amorphous In-Ga-Zn oxide (In:Ga:Zn = 2:2:1), O atom (bonded to 2 In and 1 Ga; to 3 In and 1 Ga without the defect; 3.65 Å from the defect) at interstitial H (charge -1; as a hydroxyl; nearest metals Ga at 2.4 Å, In at 2.6 Å, In at 2.6 Å, In at 2.6 Å and In at 2.9 Å) | LAK on r2SCAN geometries (remark: such values missed their lab check; a learned potential made the glass; it may ionize in a larger cell; metals trap two of the electrons, and in HSE06 such forms are almost never as stable as charge +1) | ¹⁷O quadrupole coupling constant (C_Q): 3.31 MHz
amorphous 1:3:2 indium-gallium-zinc oxide, O atom (bonded to 1 In and 2 Ga at 1.83 to 2.10 Å), quenched, defect-free, sample ID 5 | LAK on r2SCAN geometries (remark: such values missed their lab check; a learned potential made the glass) | ¹⁷O quadrupole coupling constant (C_Q): 4.24 MHz
gallium zinc oxide (amorphous, 5 Ga per 1 Zn), O atom (bonded to 3 Ga; to 2 Ga without the defect; 3.06 Å from the defect) at an O vacancy holding one H (charge -1; as H on metal; the missing O was bonded to 3 Ga; nearest metals Ga at 1.5 Å, Ga at 1.7 Å, Ga at 2.1 Å, Ga at 3.2 Å and Ga at 3.4 Å) | r2SCAN meta-GGA (remark: such values missed their lab check; a learned potential made the glass; metals trap two of the electrons, and in HSE06 such forms are almost never as stable as charge +1) | ¹⁷O quadrupole coupling constant (C_Q): 5.71 MHz | quadrupole asymmetry parameter η: 0.29
glassy InGaZnO$_4$, O atom (bonded to 2 In and 2 Ga; 3.05 Å from the defect) at interstitial H (charge -1; as H on metal; nearest metals Ga at 1.6 Å, Zn at 2.9 Å, Ga at 3.2 Å, In at 3.2 Å and Ga at 3.3 Å) | HSE06 on r2SCAN geometries (remark: such values missed their lab check; a learned potential made the glass; usually not the lowest form at this charge) | ¹⁷O quadrupole coupling constant (C_Q): -1.75 MHz
amorphous In-Ga-Zn oxide (In:Ga:Zn = 3:1:1), O atom (bonded to 1 In and 2 Ga; 3.90 Å from the defect) at an O vacancy (charge 0; the missing O was bonded to 2 In and 1 Zn; nearest metals In at 1.7 Å, Zn at 1.8 Å, In at 1.9 Å, In at 3.3 Å and Zn at 3.3 Å) | LAK on r2SCAN geometries (remark: such values missed their lab check; a learned potential made the glass; it may ionize in a larger cell; includes a lasting rearrangement of the glass) | ¹⁷O quadrupole coupling constant (C_Q): 3.12 MHz
amorphous 1:2:1 indium-gallium-zinc oxide, O atom (bonded to 1 In, 2 Ga and 1 Zn; 3.35 Å from the defect) at an O vacancy (charge 0; the missing O was bonded to 1 In, 2 Ga and 1 Zn; nearest metals Ga at 1.6 Å, In at 1.7 Å, Ga at 2.1 Å, Zn at 2.5 Å and Zn at 3.6 Å) | HSE06 on r2SCAN geometries (remark: such values missed their lab check; a learned potential made the glass; the sign means little, as η is near 1) | ¹⁷O quadrupole coupling constant (C_Q): -1.98 MHz
amorphous In-Ga-Zn oxide (In:Ga:Zn = 2:1:3), O atom (bonded to 1 In, 1 Ga and 2 Zn at 1.85 to 2.38 Å), defect-free, quenched sample 2 | r2SCAN meta-GGA (remark: such values missed their lab check; a learned potential made the glass; the sign means little, as η is near 1) | ¹⁷O quadrupole coupling constant (C_Q): 3.34 MHz | quadrupole asymmetry parameter η: 0.98
amorphous 1:1:2 indium-gallium-zinc oxide, O atom (bonded to 2 In and 2 Zn; 3.87 Å from the defect) at an O vacancy holding one H (charge +1; as H on metal; the missing O was bonded to 3 In and 1 Zn; nearest metals Zn at 1.9 Å, In at 2.2 Å, In at 2.3 Å, In at 2.7 Å and Zn at 3.6 Å) | HSE06 on r2SCAN geometries (remark: such values missed their lab check; a learned potential made the glass; includes a lasting rearrangement of the glass) | ¹⁷O quadrupole coupling constant (C_Q): 2.10 MHz
amorphous In-Ga-Zn oxide (In:Ga:Zn = 2:1:1), O atom (bonded to 1 Ga and 2 Zn; 3.24 Å from the defect) at an O vacancy holding one H (charge +1; as H on metal; the missing O was bonded to 1 In, 1 Ga and 1 Zn; nearest metals Ga at 1.8 Å, In at 2.3 Å, Zn at 2.6 Å, Ga at 3.3 Å and Zn at 3.5 Å) | HSE06 on r2SCAN geometries (remark: such values missed their lab check; a learned potential made the glass) | ¹⁷O quadrupole coupling constant (C_Q): 4.49 MHz
amorphous 10:1:1 indium-gallium-zinc oxide, O atom (bonded to 4 In; 2.65 Å from the defect) at an O vacancy (charge +2; the missing O was bonded to 4 In; nearest metals In at 2.3 Å, In at 2.4 Å, In at 2.4 Å, In at 2.8 Å and In at 3.4 Å) | HSE06 on r2SCAN geometries (remark: such values missed their lab check; a learned potential made the glass) | ¹⁷O quadrupole coupling constant (C_Q): 1.91 MHz
glassy In$_2$O$_3$, O atom (bonded to 4 In; 3.97 Å from the defect) at interstitial H (charge -1; as a hydroxyl; nearest metals In at 2.7 Å, In at 2.8 Å, In at 2.9 Å, In at 3.0 Å and In at 3.1 Å) | HSE06 on r2SCAN geometries (remark: such values missed their lab check; a learned potential made the glass; it may ionize in a larger cell; metals trap two of the electrons, and in HSE06 such forms are almost never as stable as charge +1) | ¹⁷O quadrupole coupling constant (C_Q): 3.30 MHz
amorphous 3:1:2 indium-gallium-zinc oxide, O atom (bonded to 3 In and 1 Ga; 3.84 Å from the defect) at interstitial H (charge -1; as H on metal; nearest metals Ga at 1.7 Å, In at 1.9 Å, Zn at 2.2 Å, Ga at 3.0 Å and In at 3.4 Å) | r2SCAN meta-GGA (remark: such values missed their lab check; a learned potential made the glass; the structure isn't a minimum in HSE06; usually not the lowest form at this charge) | ¹⁷O quadrupole coupling constant (C_Q): -2.32 MHz | quadrupole asymmetry parameter η: 0.70
amorphous 5:1:6 indium-gallium-zinc oxide, O atom (bonded to 2 In, 1 Ga and 1 Zn at 1.87 to 2.26 Å), quenched, defect-free, sample ID 2 | HSE06 on r2SCAN geometries (remark: such values missed their lab check; a learned potential made the glass) | ¹⁷O quadrupole coupling constant (C_Q): -2.21 MHz
amorphous 1:1:4 indium-gallium-zinc oxide, O atom (bonded to 3 Zn at 1.87 to 1.94 Å), quenched, defect-free, sample ID 2 | r2SCAN with semicore states (remark: such values missed their lab check; a learned potential made the glass) | ¹⁷O quadrupole coupling constant (C_Q): 4.26 MHz
indium gallium oxide (amorphous, 1 In per 1 Ga), O atom (bonded to 1 In and 2 Ga; 3.11 Å from the defect) at interstitial H (charge -1; as a hydroxyl; nearest metals Ga at 2.5 Å, In at 2.6 Å, Ga at 2.8 Å, In at 3.2 Å and In at 3.3 Å) | LAK on r2SCAN geometries (remark: such values missed their lab check; a learned potential made the glass; metals trap two of the electrons, and in HSE06 such forms are almost never as stable as charge +1) | ¹⁷O quadrupole coupling constant (C_Q): -4.18 MHz
amorphous 1:3:6 indium-gallium-zinc oxide, O atom (bonded to 1 Ga and 2 Zn at 1.80 to 1.96 Å), quenched, defect-free, sample ID 3 | r2SCAN with semicore states (remark: such values missed their lab check; a learned potential made the glass) | ¹⁷O quadrupole coupling constant (C_Q): 4.12 MHz